Calculated properties

zinc-blende GaP [F-43m], Cu on Ga's site, charge 0, spin 1, about C3v symmetry, nucleus: Cu with 4 P at 2.27 to 2.32 Å, part of the defect and with the most spin by PBEsol on HSE06 geometries (remark: transition-metal guests' couplings missed their lab check; sensitive to the k-mesh; much of the isotropic part may be the PAW potential's error; rough, as it's sensitive to the k-mesh; the orbital term is left out, and may be large) => isotropic hyperfine coupling constant a_iso for ⁶³Cu -37.8 MHz
rutile GeO2 [P42/mnm], Cu on Ge's site, charge 0, spin 3/2, about Cs symmetry, nucleus: Cu with 6 O at 1.90 to 1.98 Å, part of the defect and with the most spin by HSE06 hybrid DFT (remark: transition-metal guests' couplings missed their lab check; much of the isotropic part may be the PAW potential's error; the orbital term is left out, and may be large) => isotropic hyperfine coupling constant a_iso for ⁶³Cu -199 MHz
ZnO, Cu-In pair (Cu_Zn–In_Zn), charge +1, spin 1/2, about C1 symmetry, nucleus: Cu with 4 O at 1.91 to 2.14 Å, part of the defect and with the most spin by HSE06 hybrid DFT (remark: transition-metal guests' couplings missed their lab check; much of the isotropic part may be the PAW potential's error; the orbital term is left out, and may be large) => isotropic hyperfine coupling constant a_iso for ⁶³Cu -216 MHz